Simulation summary

According to PBEsol+DMFT, Ga2Ir3Ti (P4/mmm) (external pressure of 5 GPa) has a largest long-lived d-shell local moment in the paramagnetic state of 0.134 μ_B, a largest instantaneous d-shell moment m_inst of 1.548 μ_B and a mass enhancement factor of 1.102.
According to PBEsol+DMFT, Mo2NiRuSi2 (F-43m) has a largest long-lived d-shell local moment in the paramagnetic state of 0.723 μ_B, a largest instantaneous d-shell moment m_inst of 1.917 μ_B and a mass enhancement factor of 1.252.
According to PBEsol+DMFT, CoIrMgSn (F-43m) has a largest long-lived d-shell local moment in the paramagnetic state of 0.450 μ_B, a largest instantaneous d-shell moment m_inst of 1.397 μ_B and a mass enhancement factor of 1.781.
At the PBEsol+DMFT level, Ag4CoCuW2 (P4/mmm) shows a largest long-lived d-shell local moment in the paramagnetic state of 0.455 μ_B, a largest instantaneous d-shell moment m_inst of 1.577 μ_B and a mass enhancement factor of 1.159.
At the PBEsol+DMFT level, Cr5Ir (P4/mmm) (external pressure of 2 GPa) shows a largest long-lived d-shell local moment in the paramagnetic state of 0.402 μ_B, a largest instantaneous d-shell moment m_inst of 2.015 μ_B and a mass enhancement factor of 1.301.
At the PBEsol+DMFT level, L10 PtV shows a largest long-lived d-shell local moment in the paramagnetic state of 0.350 μ_B, a largest instantaneous d-shell moment m_inst of 1.944 μ_B and a mass enhancement factor of 1.397.
According to PBEsol+DMFT, Cr2SbTe6 (P-31m) has a largest long-lived d-shell local moment in the paramagnetic state of 3.086 μ_B and a largest instantaneous d-shell moment m_inst of 3.365 μ_B.
At the PBEsol+DMFT level, hcp Nb (P63/mmc) shows a largest long-lived d-shell local moment in the paramagnetic state of 0.131 μ_B, a largest instantaneous d-shell moment m_inst of 1.750 μ_B and a mass enhancement factor of 1.128.